LaMg2Pd9 [P4/mmm] was studied in r2SCAN meta-GGA, where its average interband ε₂ between 800 and 2500 nm equals 28.

Ta2CSeS [P3m1] was studied in r2SCAN+rVV10, where its average interband ε₂ between 800 and 2500 nm equals 24.

Ti3NbSn2C2 [P3m1] was studied in r2SCAN meta-GGA, where its average interband ε₂ between 800 and 2500 nm equals 30.

Within r2SCAN meta-GGA, Y2Pt4CuSb3 [P-4m2] is found to have an average interband ε₂ between 800 and 2500 nm of 32.

Rh2ZrIn [I4/mmm] was studied in r2SCAN meta-GGA, where its average interband ε₂ between 800 and 2500 nm equals 18.

Y6C2O [C2/m] was studied in r2SCAN+rVV10, where its average interband ε₂ between 800 and 2500 nm equals 17.

MoIr2Ge3 [Pmc21] was studied in r2SCAN meta-GGA, where its average interband ε₂ between 800 and 2500 nm equals 31.

Within r2SCAN meta-GGA, Ir5Pt [P4/mmm] is found to have an average interband ε₂ between 800 and 2500 nm of 76.

Within r2SCAN meta-GGA, BaZn2SnSi [I4mm] is found to have an average interband ε₂ between 800 and 2500 nm of 17.

BaCoRuP2 [I-4m2] was studied in r2SCAN meta-GGA, where its average interband ε₂ between 800 and 2500 nm equals 16.

LaCuSiN [P4/nmm] was studied in r2SCAN meta-GGA, where its average interband ε₂ between 800 and 2500 nm equals 8.8.

NdAuIn [P-62m] was studied in r2SCAN meta-GGA, where its average interband ε₂ between 800 and 2500 nm equals 32.

Within r2SCAN meta-GGA, Y2RuPt3Si4 [P-4m2] is found to have an average interband ε₂ between 800 and 2500 nm of 28.

Within r2SCAN meta-GGA, Lu2Mo2C3 [C2/m] is found to have an average interband ε₂ between 800 and 2500 nm of 27.

Pd3AgB [Amm2] was studied in r2SCAN meta-GGA, where its average interband ε₂ between 800 and 2500 nm equals 23.

Ba6Rh2Au [C2/m] was studied in r2SCAN meta-GGA, where its average interband ε₂ between 800 and 2500 nm equals 20.

NbPd2 [Immm] was studied in r2SCAN meta-GGA, where its average interband ε₂ between 800 and 2500 nm equals 26.

Within r2SCAN meta-GGA, Sr2IrPtSn4 [Amm2] is found to have an average interband ε₂ between 800 and 2500 nm of 23.

Rh6ZnGa5 [Cmmm] was studied in r2SCAN meta-GGA, where its average interband ε₂ between 800 and 2500 nm equals 17.

Within r2SCAN meta-GGA, ordered W0.5Mo0.5Be2 [P-3m1] is found to have an average interband ε₂ between 800 and 2500 nm of 37.

LaTaNbIr2 [I-4m2] was studied in r2SCAN meta-GGA, where its average interband ε₂ between 800 and 2500 nm equals 21.

Within r2SCAN meta-GGA, Pt2CuB2 [I4/mmm] is found to have an average interband ε₂ between 800 and 2500 nm of 11.

FeRh4Zn2Sn [P4/mmm] was studied in r2SCAN meta-GGA, where its average interband ε₂ between 800 and 2500 nm equals 25.

Within r2SCAN meta-GGA, ZrGa [Cmcm] is found to have an average interband ε₂ between 800 and 2500 nm of 23.